Crystal  Symmetry  System  Method  Remark  Formation enthalpy [eV]
Hf<sub>4</sub>CuZn  P4/mcc  point defect Zn<sub>Hf</sub><sup>×</sup>, 24-atom cell, μ<sub>i</sub> = μ<sub>i</sub>(pure element)  MACE-MPA-0 (machine-learned potential)  -  0.4
MgHgTe<sub>2</sub>  P-4m2  point defect Li<sub>i</sub><sup>×</sup>, 32-atom cell, μ<sub>i</sub> = μ<sub>i</sub>(pure element)  HSE06  doubtful: it includes the strain energy of another functional's geometry  -0.5
ZrGaAl  Pnma  point defect Zr<sub>Ga</sub><sup>×</sup>, 24-atom cell, μ<sub>i</sub> = μ<sub>i</sub>(pure element)  LDA  doubtful: it includes the strain energy of another functional's geometry  2.7
Ag<sub>3</sub>VS<sub>3</sub>Se  R3m  point defect Ag<sub>i</sub><sup>×</sup>, 32-atom cell, μ<sub>i</sub> = μ<sub>i</sub>(pure element)  HSE06  doubtful: it includes the strain energy of another functional's geometry  0.6
Nb<sub>10</sub>Si<sub>6</sub>C  P-31m  point defect V<sub>Nb</sub><sup>×</sup> (site 2 of 3), 34-atom cell, μ<sub>i</sub> = μ<sub>i</sub>(pure element)  HSE06  doubtful: it includes the strain energy of another functional's geometry  2.1
SrAuBiSe<sub>3</sub>  P2<sub>1</sub>/m  point defect V<sub>Se</sub><sup>×</sup> (next to 2 Bi, 2 Se and 3 Sr), 24-atom cell, μ<sub>i</sub> = μ<sub>i</sub>(pure element)  r2SCAN  -  2.1
Y<sub>3</sub>Sc<sub>2</sub>InN<sub>6</sub>  P2/m  point defect Sc<sub>Y</sub><sup>×</sup> (site 1 of 2), 24-atom cell, μ<sub>i</sub> = μ<sub>i</sub>(pure element)  BEEF-vdW  -  -0.3
Pd<sub>5</sub>Bi<sub>2</sub>  P-1  point defect V<sub>Pd</sub><sup>×</sup> (site 1 of 4), supercell size: 28 atoms, chemical potential limit: Bi-rich  r2SCAN  -  0.3
AlSeO4F  P-1  neutral O vacancy (site 1 of 4), 28-atom cell, from the pure elements  MACE-MPA-0+D3(BJ) (machine-learned potential)  doubtful  1.2
HfTiS<sub>2</sub>Se<sub>2</sub>  Pm  point defect V<sub>S</sub><sup>×</sup> (next to 1 Hf and 2 Ti), 24-atom cell, μ<sub>i</sub> = μ<sub>i</sub>(pure element)  rev-vdW-DF2  -  2.6
WPt<sub>6</sub>In  P4/mmm  point defect V<sub>W</sub><sup>×</sup>, 32-atom cell, μ<sub>i</sub> = μ<sub>i</sub>(pure element)  HSE06  doubtful: it includes the strain energy of another functional's geometry  0.1
CaPt<sub>4</sub>Ge<sub>2</sub>  P4<sub>2</sub>/mnm  point defect H<sub>i</sub><sup>×</sup>, 28-atom cell, μ<sub>i</sub> = μ<sub>i</sub>(pure element)  GAM  doubtful: it includes the strain energy of another functional's geometry  0.8
NbPd<sub>9</sub>Al<sub>2</sub>  P4/mmm  point defect V<sub>Nb</sub><sup>×</sup>, 48-atom cell, μ<sub>i</sub> = μ<sub>i</sub>(pure element)  HSE06  doubtful: it includes the strain energy of another functional's geometry  2.8
In5SnSb3Te  P1  neutral Sb-on-In antisite (site 4 of 5), 30-atom cell, from the pure elements  r2SCAN  -  1.3
MgInBi  F-43m  point defect V<sub>In</sub><sup>×</sup>, 24-atom cell, μ<sub>i</sub> = μ<sub>i</sub>(pure element)  r2SCAN  doubtful  0.2
Hf<sub>2</sub>TiSe<sub>3</sub>Te<sub>3</sub>  P3m1  point defect V<sub>Te</sub><sup>×</sup> (site 3 of 3), 36-atom cell, μ<sub>i</sub> = μ<sub>i</sub>(pure element)  rVV10  -  2.4